Simulation summary

formula & space group & case & theory & remark & result \\
\hline
complex of one oxygen vacancy and one added sulfur atom near the boundary between an amorphous Al$_2$O$_3$ film and bixbyite-phase In$_2$O$_3$(001) & - & d$_{int}$ = 0.1 Å (in a-Al$_2$O$_3$, from interface #1) & TASK & one site in one model; a metastable level in HSE06; the same calculation in HSE06 missed its lab check & transition level above valence band of bixbyite In2O3 (+2/+1) 1.46 eV; transition level above valence band of bixbyite In2O3 (+1/0) 0.25 eV \\
monoclinic HfO2 & P21/c & Al on Hf's site next to interstitial H, net spin 1 μB at charge +1 and 0 μB at charge 0 & HSE06 hybrid DFT & the same atoms are lower as another defect; from an extrapolated curve; such values missed their lab check & relaxation energy (charge +1, from the geometry of charge 0) 0.99 eV; Huang Rhys factor (charge +1, from the geometry of charge 0) 29 \\